r2SCAN run on 4H-germanium, sheared by +1.5% between the [0001] and [11-20] axes finished: lowest optical-branch frequency at the BZ center (negative for an imaginary mode) = 50.50 cm-1